## cubic TaVRe₂ in Fm-3m
r2SCAN results
cell volume per atom: 15.1 Å³/atom

## monoclinic KNa₃MgCr₃O₁₂ in C2/c, NSP calculation
r2SCAN results
crystallographic density D_x: 2.92 g cm⁻³
cohesive energy: 4.64 eV per atom

## Cs2O2 in Immm
HSE06 results
theoretical min. direct gap: 3.29 eV

## γ-CaSO₄ in P6₂22
r2SCAN results
maximum directional lattice thermal conductivity at room temperature from the Boltzmann transport equation with r2SCAN: 3.49 W m-1 K-1
κ-weighted median phonon MFP (r2SCAN, BTE, 300 K): 14.5 nm
isotope-pure κ_ph at room temperature, averaged over directions (BTE, r2SCAN): 2.72 W m-1 K-1
r2SCAN BTE 4ph share of heat-carrying phonon scattering at room temperature: 16 %

## tetragonal Hf₂Nb₃H in I-4m2
PBEsol results
ω_log: 13.0 meV
λ_L (clean limit): 52 nm
intrinsic coherence length ξ_0: 32 nm
relative width of the superconducting gap distribution on the Fermi surface: 41 %
product λ⟨ω²⟩ of EPC constant and mean square phonon frequency: 419 meV²

## Tl2TeBr6 in P4/mnc
r²SCAN+rVV10 results
remark: without LO-TO splitting
highest optical phonon frequency at Γ: 189 cm⁻¹

## cubic Rh₃H₈ in Pm-3m
anisotropic Eliashberg theory in PBEsol results
anisotropic Eliashberg T_c: 10.8 K

## tetragonal TiVH₃ in P4/nmm
r2SCAN results
crystallographic density D_x: 4.59 g cm⁻³
decomposition energy (negative if stable): 14 meV atom⁻¹
cohesive energy: 3.68 eV per atom
D(E_F): 0.28 per eV per atom